According to vdW-DF, HfPd2O6 [P-31m, no. 162] (remark: without LO-TO splitting) has a top optical phonon of 670 cm⁻¹.
At the MACE-MPA-0 (machine-learned potential) level, MnAl2SnO6 [R3, no. 146] shows a shear modulus (Hill average) of 83.29 GPa, a Young's modulus (Hill average) of 216.9 GPa, an elastic constant C11 of 348.8 GPa, an elastic constant C12 of 165.3 GPa, an elastic constant C13 of 95.60 GPa and an elastic constant C33 of 266.7 GPa.
At the HSE06 level, Ga4PAsSb2 [I-42m, no. 121] (on the lattice of In4PAsSb2) shows a calculated band gap of 0.00 eV.
According to BLYP, CdNiOS [P4/nmm, no. 129] has a volume of 17.2 Å³ per atom.
According to HSE06, NiCuAl4 [C2/m, no. 12] has a calculated band gap of 0.00 eV.
At the HSE06 level, manganese aluminum (MnAl) [Pm-3m, no. 221] (-1.5% uniaxial strain along [111]) shows a calculated band gap of 0.00 eV.
At the r2SCAN+rVV10 level, C3H5AuClN [P21/m, no. 11] (at 0.5 GPa) shows a calculated smallest direct gap of 3.823 eV.
At the SevenNet-l3i5 (machine-learned potential) level, Y2PdZn [P4/mmm, no. 123] shows a volume of 22.5 Å³ per atom.
At the PBEsol level, YCuCoGe2 [I-4m2] shows a volume of 15.9 Å³ per atom.
At the PBEsol level, V9Re4 [R-3m] shows a lowest optical phonon at the zone centre (negative if imaginary) of 71.76 cm⁻¹.
At the PBEsol+DMFT level, Ti4CoO8 [C2/m, no. 12] shows a calculated band gap of 0.00 eV.
At the r2SCAN level, ZrTaTi6 [Amm2] shows an energy of formation of 0.06 eV per atom.